Calculations on an In atom (neighbours O at 2.07, 2.11, 2.15, 2.16 and 2.21 Å; nearest metal Ga at 2.98 Å; 7.3 Å from the defect) at an O vacancy holding two H (charge +1; as one H on metal and a hydroxyl; the missing O was bonded to 1 In, 1 Ga and 1 Zn; nearest metals Ga at 1.7 Å, Zn at 2.0 Å, Zn at 2.9 Å, In at 3.0 Å and In at 3.6 Å) in low-density a-InGaZnO4 (ρ = 5.24 g/cm³) with r2SCAN meta-GGA (remark: a learned potential made the glass) yield an integrated s spin density within the atom's PAW sphere of 0.003 electrons, a p-orbital spin population in the atom's PAW sphere of 0.000 electrons and a d-projected spin population within the atomic PAW sphere of 0.000 electrons.